Simulation summary

With LAK, we obtain for SrMgS2 [R-3m] (-1% uniaxial strain along [11-20]) a volume per atom of 22.5 Å³ per atom.
Calculations on SiC (silicon carbide) [Pmma] with PBEsol yield a density of electronic states g(E) within roughly 0.2 eV on either side of the Fermi level of 0.191 states/eV per atom.
Calculations on a 2D sheet of ZrSSe (under an in-plane biaxial strain of +2%) with GFN1-xTB (tight binding) yield a mh* (harmonic average over directions) of 0.533 m_0, an E_strained − E_unstrained of 6.651 meV/atom and a mean in-plane 2D stress (positive = tensile) of 1.207 N/m.
Calculations on KSnO3 [P4mm] (+1.8% shear strain between [100] and [001]) with PBEsol yield a calculated E_gap of 0.00 eV.
Calculations on AlMn7Sc4 [P-3m1] (-2% uniaxial strain parallel to [11-20]) with PBEsol yield a calculated E_gap of 0.00 eV.
With optB88-vdW, we obtain for FeMnSr2O6 [Fm-3m] a calculated E_gap of 0.00 eV.
Calculations on MnCoPtNi [Pmm2] (+1% biaxial strain in the (100) plane, other dimensions held) with TPSS yield a density of electronic states g(E) within roughly 0.2 eV on either side of the Fermi level of 0.813 states/eV per atom, a mean Fermi speed of 3.009 10⁵ m/s, an electron spin polarization in an energy window around EF of -32.28 % and a maximum spin magnetic moment on a single atom of 3.354 μ_B.
With LDA, we obtain for ordered ZnS0.5Te0.5 [R3m] an elastic constant C33 of 125.4 GPa, an elastic constant C44 of 25.46 GPa, a Poisson's ratio νH in the Hill approximation of 0.303, a vL (polycrystal) of 4.479 km/s, a S-wave velocity of the polycrystalline material of 2.382 km/s and a Debye temperature (elastic) of 279.0 K.
Calculations on AlCuAgPt [Pmmm] (biaxially strained by -1% in the (001) plane) with LDA yield a density of electronic states g(E) within roughly 0.2 eV on either side of the Fermi level of 0.358 states/eV per atom, a mean Fermi speed of 7.202 10⁵ m/s, an E_strained − E_unstrained of 2.256 meV/atom and an average of the two in-plane principal stresses (tension taken as positive) of -2.646 GPa.
With PBE+D3, we obtain for AlBNP [P-6m2] (biaxially strained by +1.5% in the (0001) plane) a calculated E_gap of 0.69 eV.
Calculations on Nb7TaC4N4 [C2] (biaxially strained by +2.4% in the (001) plane) with r²SCAN+rVV10 yield a calculated E_gap of 0.00 eV.
Calculations on hexagonal lithium antimonide [P6_3/mmc] with PBEsol yield a lattice parameter a of 4.643 angstrom, a unit-cell parameter c of 8.258 angstrom, a density ρ of 3.071 g/cm3, a mean NN distance of 2.681 angstrom, a smallest first-neighbour distance of lithium of 2.681 angstrom and a longest Li bond length in the first coordination shell of 3.046 angstrom. In the lab, Li3Sb (P63/mmc) shows a = 4.71, c = 8.33 Å (DO18) and a density of 2.98 g/cm³ (α, Na3As type, X-ray density).